Computed values

formula, case, functional, remark, result
low-density a-InGaZnO4 (ρ = 5.53 g/cm³), "O atom (neighbours Ga at 1.82 Å (which has 4 O), Zn at 1.94 Å (4 O), In at 2.07 Å (4 O); 3.28 Å from the defect) at an O vacancy (charge +1; the missing O was bonded to 2 In and 1 Ga; nearest metals Ga at 1.9 Å, In at 1.9 Å, In at 2.5 Å, Zn at 3.2 Å and In at 3.5 Å)", LAK on r2SCAN geometries, a learned potential made the glass; this form is never the stable one in HSE06, s contribution to the local spin moment in the PAW sphere 0.004 electrons; atomic p spin population (PAW sphere) 0.049 electrons
amorphous indium gallium zinc oxide with an atomic ratio of In:Ga:Zn = 1:3:2, "Ga atom (neighbours O at 1.87, 1.89 and 1.89 Å; nearest metal Ga at 2.72 Å; 1.98 Å from the defect) with the most spin in its sphere at an O vacancy holding one H (charge 0; as H on metal; the missing O was bonded to 3 Ga; nearest metals Ga at 1.7 Å, Ga at 2.0 Å, Ga at 2.1 Å, Ga at 3.4 Å and Ga at 3.6 Å)", LAK on r2SCAN geometries, a learned potential made the glass; this form is never the stable one in HSE06, s contribution to the local spin moment in the PAW sphere 0.092 electrons; atomic p spin population (PAW sphere) 0.098 electrons; d-projected spin population within the atomic PAW sphere 0.012 electrons